DFT results

Calculations on a surface Al atom (bonded to 6 O; 0.7 Å below the adsorbate-free surface's top heavy atom) beside reacted SiH3Cl (split into SiH3 (on O) and Cl (on Al)) on pristine α-Al$_{2}$O$_{3}$(0001) (surface coverage 0.73 nm⁻²) with HSE06 ΔSCF on r2SCAN+rVV10 geometries (remark: its lab check passed, but had no case like this; its calibration, in a metal, may not carry over; other products may be lower) yield a binding energy E$_{b}$ of the aluminum 2p3/2 level with respect to the vacuum level of the surface without adsorbates (calibrated to one measured line) of 78.65 eV.